First-principles data

At the DFT-r2SCAN level, Cd2As2Te (P2221) shows a shear modulus of 17 GPa and a Young's modulus of 45 GPa.
At the r2SCAN+rVV10 level, RhTeBr (Pmmn) shows a net magnetic moment of 0.00 μB/atom.